Calculated properties

Calculations on the reaction TiCpCl3(g) + 1/2 H2(g) + 7/2 SiH4(g) → TiSi2(s) + 3/2 SiCl2(g) + 5 CH4(g) with RPBE//rev-vdW-DF2 (remark: this method missed its lab check, putting depositions too far uphill) yield a ΔE$_{el}$ for the reaction of -3.79 eV, a reaction free energy at 200 °C with each gas at 1 bar of -3.93 eV, a reaction free energy at 300 °C with each gas at 1 bar of -4.13 eV and a reaction free energy at 400 °C with each gas at 1 bar of -4.33 eV.
With RPBE//rev-vdW-DF2, we obtain for the reaction WH2Cp2(g) + 10 HCOOH(g) → W(s) + 20 CO(g) + 16 H2(g) (remark: this method missed its lab check, putting depositions too far uphill) a ΔE$_{el}$ for the reaction of 19.50 eV, a reaction free energy at 200 °C with each gas at 1 bar of -1.16 eV, a reaction free energy at 300 °C with each gas at 1 bar of -4.63 eV and a reaction free energy at 400 °C with each gas at 1 bar of -8.13 eV.
With optB88-vdW//rev-vdW-DF2, we obtain for the reaction Ni(tmeda)Cl2(g) + HCHO(g) → Ni(s) + tmeda(g) + CO(g) + 2 HCl(g) (tmeda: tetramethylethylenediamine) (remark: this method missed its lab check, putting depositions too far uphill) a ΔE$_{el}$ for the reaction of 1.20 eV, a reaction free energy at 200 °C with each gas at 1 bar of -0.56 eV, a reaction free energy at 300 °C with each gas at 1 bar of -0.87 eV and a reaction free energy at 400 °C with each gas at 1 bar of -1.18 eV.
With rev-vdW-DF2, we obtain for the reaction CoCp(CO)2(g) + 4 O3(g) → Co(s) + 7 CO2(g) + 5/2 H2(g) (remark: this method missed its lab check, putting depositions too far uphill) a ΔE$_{el}$ for the reaction of -30.22 eV, a reaction free energy at 200 °C with each gas at 1 bar of -32.98 eV, a reaction free energy at 300 °C with each gas at 1 bar of -33.51 eV and a reaction free energy at 400 °C with each gas at 1 bar of -34.04 eV.
Calculations on the reaction 1/2 [Cu(iPr-amd)]2(g) + [Al(CH3)2Cl]2(g) → Cu(s) + Al(iPr-amd)Cl2(g) + Al(CH3)3(g) + CH3(g) (iPr-amd: N,N'-diisopropylacetamidinate) with rev-vdW-DF2 (remark: this method missed its lab check, putting depositions too far uphill) yield a ΔE$_{el}$ for the reaction of 1.10 eV, a reaction free energy at 200 °C with each gas at 1 bar of -0.25 eV, a reaction free energy at 300 °C with each gas at 1 bar of -0.50 eV and a reaction free energy at 400 °C with each gas at 1 bar of -0.75 eV.
With RPBE//rev-vdW-DF2, we obtain for the reaction CoCp2(g) + 2 SiH3CH3(g) → CoSi2(s) + 6 C2H2(g) + 5 H2(g) (remark: this method missed its lab check, putting depositions too far uphill) a ΔE$_{el}$ for the reaction of 11.76 eV, a reaction free energy at 200 °C with each gas at 1 bar of 5.52 eV, a reaction free energy at 300 °C with each gas at 1 bar of 4.42 eV and a reaction free energy at 400 °C with each gas at 1 bar of 3.29 eV.
With rev-vdW-DF2, we obtain for the reaction NiCp2(g) + SiH3CH3(g) → NiSi(s) + 5/3 CpH(g) + 2/3 CH2CHCCH(g) + 5/3 H2(g) (remark: this method missed its lab check, putting depositions too far uphill) a ΔE$_{el}$ for the reaction of 0.23 eV, a reaction free energy at 200 °C with each gas at 1 bar of -1.18 eV, a reaction free energy at 300 °C with each gas at 1 bar of -1.44 eV and a reaction free energy at 400 °C with each gas at 1 bar of -1.70 eV.
Calculations on the reaction MoO2Br2(g) + 3 SiHCl3(g) + 5 H2(g) → MoSi2(s) + SiBr2(g) + 9 HCl(g) + 2 H2O(g) with RPBE//rev-vdW-DF2 (remark: this method missed its lab check, putting depositions too far uphill) yield a ΔE$_{el}$ for the reaction of 5.77 eV, a reaction free energy at 200 °C with each gas at 1 bar of 3.88 eV, a reaction free energy at 300 °C with each gas at 1 bar of 3.42 eV and a reaction free energy at 400 °C with each gas at 1 bar of 2.98 eV.
Calculations on the deposition of ZrAl$_3$(s) from ZrBr$_4$(g) and 7 Al(CH$_3$)$_3$(g), releasing 4 Al(CH$_3$)$_2$Br(g) and 13 CH$_3$(g) with RPBE//rev-vdW-DF2 (remark: this method missed its lab check, putting depositions too far uphill) yield a ΔE$_{el}$ for the reaction of 20.70 eV, a reaction free energy at 200 °C with each gas at 1 bar of 13.96 eV, a reaction free energy at 300 °C with each gas at 1 bar of 12.77 eV and a reaction free energy at 400 °C with each gas at 1 bar of 11.60 eV.
Calculations on Pt(PF$_3$)$_4$(g) + 4 H$_2$O$_2$(g) → Pt(s) + 4 POF$_3$(g) + 4 H$_2$O(g) with RPBE//rev-vdW-DF2 (remark: this method missed its lab check, putting depositions too far uphill) yield a ΔE$_{el}$ for the reaction of -13.32 eV, a reaction free energy at 200 °C with each gas at 1 bar of -15.24 eV, a reaction free energy at 300 °C with each gas at 1 bar of -15.61 eV and a reaction free energy at 400 °C with each gas at 1 bar of -15.96 eV.
With rev-vdW-DF2, we obtain for the reaction Ti(CH3)2Cp2(g) + 17 AlH(CH3)2(g) → Al3Ti(s) + 2 AlCp(g) + 12 Al(CH3)3(g) + 17/2 H2(g) (remark: this method missed its lab check, putting depositions too far uphill) a ΔE$_{el}$ for the reaction of -5.95 eV, a reaction free energy at 200 °C with each gas at 1 bar of -7.04 eV, a reaction free energy at 300 °C with each gas at 1 bar of -7.32 eV and a reaction free energy at 400 °C with each gas at 1 bar of -7.59 eV.
With r2SCAN+rVV10//rev-vdW-DF2, we obtain for the growth of solid Ti$_5$Si$_3$ from vapor-phase reactants (5 TiCl$_4$ + 13 SiH$_3$N(CH$_3$)$_2$ → Ti$_5$Si$_3$ + 13 CH$_3$NCH$_2$↑ + 10 SiCl$_2$↑ + 26 H$_2$↑) (remark: this method missed its lab check, putting depositions too far uphill) a ΔE$_{el}$ for the reaction of 40.16 eV, a reaction free energy at 200 °C with each gas at 1 bar of 17.35 eV, a reaction free energy at 300 °C with each gas at 1 bar of 13.33 eV and a reaction free energy at 400 °C with each gas at 1 bar of 9.27 eV.
Calculations on the reaction Al(CH3CH(CH2)CH3)3(g) + Ru(tmm)(CO)3(g) → RuAl(s) + 3 CH3C(CH2)CH3(g) + 4/3 CH3CCH(g) + 3 CO(g) + 11/6 H2(g) (tmm: trimethylenemethane) with r2SCAN+rVV10//rev-vdW-DF2 (remark: this method missed its lab check, putting depositions too far uphill) yield a ΔE$_{el}$ for the reaction of 5.69 eV, a reaction free energy at 200 °C with each gas at 1 bar of -0.20 eV, a reaction free energy at 300 °C with each gas at 1 bar of -1.27 eV and a reaction free energy at 400 °C with each gas at 1 bar of -2.34 eV.
Calculations on the reaction 2 MoCl4(g) + 8/3 (CH3)2NNH2(g) → Mo2N(s) + 8/3 CH3NCH2(g) + 5/6 N2(g) + 8 HCl(g) with r2SCAN+rVV10//rev-vdW-DF2 (remark: this method missed its lab check, putting depositions too far uphill) yield a ΔE$_{el}$ for the reaction of 2.51 eV, a reaction free energy at 200 °C with each gas at 1 bar of -2.90 eV, a reaction free energy at 300 °C with each gas at 1 bar of -3.81 eV and a reaction free energy at 400 °C with each gas at 1 bar of -4.73 eV.
Calculations on the reaction 2 Co(acac)3(g) + 11 SiCl4(g) → Co2Si(s) + 10 SiCl2(g) + 9 C2H2(g) + 12 CO(g) + 24 HCl(g) (acac: acetylacetonate) with optB88-vdW//rev-vdW-DF2 (remark: this method missed its lab check, putting depositions too far uphill) yield a ΔE$_{el}$ for the reaction of 72.84 eV, a reaction free energy at 200 °C with each gas at 1 bar of 36.11 eV, a reaction free energy at 300 °C with each gas at 1 bar of 29.44 eV and a reaction free energy at 400 °C with each gas at 1 bar of 22.78 eV.
With RPBE//rev-vdW-DF2, we obtain for the reaction Zr(CH3O)(MeCp)2(CH3)(g) + 2 SiH3N(CH3)2(g) → ZrSi2(s) + MeCpH(g) + cyclo[C(CH2)CHCHCHCH](g) + 2 CH3NCH2(g) + 1/2 C2H4(g) + HCHO(g) + 5 H2(g) (MeCpH: 1-methylcyclopentadiene) (remark: this method missed its lab check, putting depositions too far uphill) a ΔE$_{el}$ for the reaction of 6.07 eV, a reaction free energy at 200 °C with each gas at 1 bar of 0.50 eV, a reaction free energy at 300 °C with each gas at 1 bar of -0.48 eV and a reaction free energy at 400 °C with each gas at 1 bar of -1.46 eV.